Computed values

1. monoclinic C10H8Cu2N8 (P2_1/c, monoclinic): r²SCAN+rVV10 average Bader volume per Cu atom 13.4 Å³, average Bader volume per C atom 10.1 Å³, average Bader volume per N atom 13.0 Å³, average Bader volume per H atom 6.1 Å³
2. YRhBi2 (I4/mmm): r²SCAN+rVV10 average Bader volume per Y atom 16.4 Å³, average Bader volume per Rh atom 20.6 Å³, average Bader volume per Bi atom 30.5 Å³
3. orthorhombic KMnZrSe3 (Cmcm, orthorhombic): r²SCAN+rVV10 average Bader volume per K atom 20.8 Å³, average Bader volume per Mn atom 13.4 Å³, average Bader volume per Zr atom 14.4 Å³, average Bader volume per Se atom 33.2 Å³
4. triclinic RbNbO3: r²SCAN average Bader volume per Rb atom 26.9 Å³, average Bader volume per Nb atom 9.5 Å³, average Bader volume per O atom 16.6 Å³
5. hexagonal Zr9Zn4O3 (P6_3/mmc, hexagonal): r²SCAN average Bader volume per Zr atom 17.9 Å³, average Bader volume per Zn atom 18.1 Å³, average Bader volume per O atom 10.4 Å³
6. Y2Te3 (R-3): r²SCAN+rVV10 average Bader volume per Y atom 16.4 Å³, average Bader volume per Te atom 48.2 Å³
7. Ti2Ga3 (Fdd2): r²SCAN average Bader volume per Ti atom 11.7 Å³, average Bader volume per Ga atom 18.2 Å³
8. orthorhombic Ta3Rh4Pd (Pmma, orthorhombic): r²SCAN average Bader volume per Ta atom 13.4 Å³, average Bader volume per Rh atom 16.5 Å³, average Bader volume per Pd atom 15.3 Å³
9. rhombohedral Ti3V3Sb2 (R32, rhombohedral): r²SCAN average Bader volume per Ti atom 11.9 Å³, average Bader volume per V atom 14.6 Å³, average Bader volume per Sb atom 25.8 Å³
10. orthorhombic TaMoO4 (Cmmm, orthorhombic): r²SCAN+U average Bader volume per Ta atom 9.2 Å³, average Bader volume per Mo atom 12.2 Å³, average Bader volume per O atom 12.6 Å³
11. Ca2CrTa2O8 (P-1): r²SCAN+U average Bader volume per Ca atom 11.6 Å³, average Bader volume per Cr atom 12.0 Å³, average Bader volume per Ta atom 9.5 Å³, average Bader volume per O atom 13.9 Å³
12. cubic RbTaBr6 (F-43m, cubic): r²SCAN+rVV10 average Bader volume per Rb atom 28.4 Å³, average Bader volume per Ta atom 12.0 Å³, average Bader volume per Br atom 37.3 Å³
13. SrMg5Ge3 (Cmcm): r²SCAN average Bader volume per Sr atom 22.6 Å³, average Bader volume per Mg atom 7.3 Å³, average Bader volume per Ge atom 49.3 Å³
14. tetragonal CaAu6Ge2 (P4/mmm, tetragonal): r²SCAN average Bader volume per Ca atom 14.2 Å³, average Bader volume per Au atom 20.5 Å³, average Bader volume per Ge atom 17.7 Å³
15. orthorhombic CaMgGa4 (Immm, orthorhombic): r²SCAN average Bader volume per Ca atom 14.2 Å³, average Bader volume per Mg atom 6.9 Å³, average Bader volume per Ga atom 24.5 Å³
16. cubic RuCuZnGa (F-43m, cubic): r²SCAN average Bader volume per Ru atom 17.2 Å³, average Bader volume per Cu atom 11.9 Å³, average Bader volume per Zn atom 11.1 Å³, average Bader volume per Ga atom 12.1 Å³
17. cubic Ba4Ir6O19 (I23, cubic): r²SCAN average Bader volume per Ba atom 24.6 Å³, average Bader volume per Ir atom 11.2 Å³, average Bader volume per O atom 13.1 Å³
18. triclinic Rb(H2S)(SH) (P-1, triclinic): r²SCAN+rVV10 average Bader volume per Rb atom 29.3 Å³, average Bader volume per H atom 5.8 Å³, average Bader volume per S atom 33.1 Å³
19. monoclinic LiPbI3 (P2_1/m, monoclinic): r²SCAN+rVV10 average Bader volume per Li atom 4.2 Å³, average Bader volume per Pb atom 26.9 Å³, average Bader volume per I atom 53.5 Å³
20. tetragonal Ta4MoAs4 (I4/m, tetragonal): r²SCAN average Bader volume per Ta atom 14.7 Å³, average Bader volume per Mo atom 15.9 Å³, average Bader volume per As atom 22.4 Å³
21. orthorhombic ZnNiRhO4 (Imma, orthorhombic): r²SCAN+U average Bader volume per Zn atom 10.8 Å³, average Bader volume per Ni atom 8.3 Å³, average Bader volume per Rh atom 10.8 Å³, average Bader volume per O atom 11.1 Å³
22. orthorhombic Mn3Ir4Ga (Pmmm, orthorhombic): r²SCAN average Bader volume per Mn atom 9.3 Å³, average Bader volume per Ir atom 18.4 Å³, average Bader volume per Ga atom 9.8 Å³
23. V2ZnC MAX phase: r²SCAN average Bader volume per V atom 9.8 Å³, average Bader volume per Zn atom 17.1 Å³, average Bader volume per C atom 10.5 Å³
24. rhombohedral Na4BaP2 (R-3m, rhombohedral): r²SCAN+rVV10 average Bader volume per Na atom 10.9 Å³, average Bader volume per Ba atom 30.3 Å³, average Bader volume per P atom 50.5 Å³